Relaxed structures from a DFT study of the gas-phase ligand exchange NbH3F2 + SiH4 → NbH4F + SiH3F

They can include metastable forms and fragments. Learned potentials proposed many of the starting structures.

The products' complex (2 F, 7 H, 1 Nb and 1 Si atoms, singlet), relaxed in ωB97X-D3(BJ):
11
pbc="F F F"
Nb -0.808 -0.678 0.421
F -2.465 -0.972 1.215
F 2.049 1.777 0.217
H -0.752 -1.489 -1.098
H 0.1 -2.128 0.386
H 0.463 -0.86 1.58
Si 0.735 1.147 -0.458
H 1.058 -0.345 -0.544
H 0.548 2.045 -1.608
H -0.837 0.439 -0.995
H -0.092 1.064 0.883
